First-principles data

HSE06 run on ZrCu6Al (space group P4/mmm), on the lattice of ZrNi6Al finished: theoretical band gap = 0.00 eV
MACE-MPA-0 (machine-learned potential) run on ordered AlAs0.25Sb0.75 (space group R3m, No. 160) finished: compression modulus = 56 GPa